Q: What does r2SCAN give for Ba₂Au₄AlGaGe₂ (C222)?
A: The volume is 23.1 Å³/atom.